Simulation summary

crystal & space group & case & theory & γ_surf [J m⁻²] \\
\hline
Ba2AuSb & Fm-3m & (110) surface, 14.3 Å film & SevenNet-0 (machine-learned potential) & 0.33 \\